At the r2SCAN meta-GGA level, NaCuZnF6 (R-3, No. 148) shows a net moment of 0.00 μB per atom. At the r2SCAN meta-GGA level, Mg2Al2SbN5 (P21) shows a net moment of 0.00 μB per atom. According to r2SCAN meta-GGA, Ac2Ti2O7 (Cmc2_1, No. 36) has a net moment of 0.00 μB per atom. At the r2SCAN meta-GGA level, InAl3As4 (Pmn21) shows a net moment of 0.00 μB per atom. According to DFT (PBE), Au4Al (P2_13, No. 198) has a net moment of 0.00 μB per atom. According to r2SCAN meta-GGA, Y2Cu2O5 (P21212) has a net moment of 0.00 μB per atom. According to r2SCAN+rVV10, CaPm4S4 (P3m1, No. 156) (remark: 4f moments left out) has a net moment of 0.00 μB per atom. At the r2SCAN meta-GGA level, LuMnSn (P4/nmm, No. 129) shows a net moment of 0.00 μB per atom.